Simulation summary

When a dangling bond on a Ga atom bonded to three N, with F added, near the interface of Si3N4 on the polar orientations of GaN (0.6 Å into the GaN from interface 1, the Ga face, (0001), of GaN against Si3N4) is calculated with HSE06 (remark: one site in one model; shallow levels aren't counted; a lower structure may be missing; the passivant also bonds to other atoms; the carrier is trapped on other atoms nearby), the stable charge state at the VBM of GaN is 2 e and the stable charge state for the Fermi level at the GaN conduction band minimum is 0.00 e.

When an O vacancy with added N near the HfO2/GaN(0001) interface (0.8 Å into the amorphous HfO2 from interface 1, the Ga face, (0001), of GaN against HfO2) is calculated with TASK (remark: one site in one model; shallow levels aren't counted; includes a wider rearrangement of the stack; a more oxidized form may be more stable), the stable charge state at the VBM of GaN is 3 e and the stable charge state for the Fermi level at the GaN conduction band minimum is -1 e.

When an N vacancy in the near-interface region of SiO2 on polar-face GaN (0.7 Å into the GaN from interface 2, the N face, (000-1), of GaN against SiO2, at a site bonded to 3 Ga + 1 Si) is calculated with HSE06 (remark: one site in one model; shallow levels aren't counted; the defect moves or rebonds away from this site; includes a wider rearrangement of the stack), the stable charge state at the VBM of GaN is 3 e and the stable charge state for the Fermi level at the GaN conduction band minimum is 1 e.